Computed values

HSE06 predicts that AlB4N5 (space group I-4) (-3% uniaxial strain along [001]) has a conduction-band effective mass of 0.43 mₑ.
r2SCAN predicts that Zr6FeGaSn (space group P-6, no. 174) (-3% biaxial strain in the (0001) plane) has an average DOS within approximately ±0.2 eV of the Fermi level of 1.228 states/eV per atom, an E_strain of 18.25 meV per atom and an average in-plane normal stress (+ tensile, − compressive) of -3.792 GPa.
HSE06 predicts that CaGe2 (calcium digermanide) (space group P42/mnm, no. 136) has an average DOS within approximately ±0.2 eV of the Fermi level of 0.209 states/eV per atom.
MS1 gives Zr2PdSi2 (space group Immm, no. 71) (+1% uniaxial strain along [010]) a cell volume per atom of 17.0 Å^3/atom.
PET-MAD-S 1.6 (machine-learned potential) predicts that HfInSn (space group Cmcm) has a ΔH_f of -0.24 eV/atom.
PBEsol predicts that Sr2Mg2SiGe (space group P21/m, no. 11) has an average DOS within approximately ±0.4 eV of the Fermi level of 0.168 states/eV per atom and a ΔE vs. P4mm order of -0.035 meV per atom.
Measurements on TaAl3 (I4/mmm) find a formation enthalpy of -95.3 kJ/mol, or -0.247 eV/atom (298 K, Knudsen effusion mass spectrometry). HSE06 predicts that TaAl3 (tantalum trialuminide) (space group Fm-3m, no. 225) has a ΔH_f of 0.29 eV/atom.
HSE06 predicts that BaPdCuGa (space group R3m, no. 160) has a cell volume per atom of 23.8 Å^3/atom.
PET-OMAD-S (machine-learned potential) predicts that SrPtSbAs (space group P21/m, no. 11) has a ΔE vs. Amm2 order of 6.714 meV per atom.
TM gives Ta3Co5 (space group Cmmm) (-3.6% uniaxial strain along [010]) an average DOS within approximately ±0.2 eV of the Fermi level of 0.908 states/eV per atom.
PBEsol predicts that Mn8N (space group Fm-3m, no. 225) (remark: doubtful) has a ΔH_f of -0.20 eV/atom.
r2SCAN gives Mg3WPd12 (space group P4/mmm, no. 123) (at 3 GPa) an average DOS within approximately ±0.4 eV of the Fermi level of 0.671 states/eV per atom.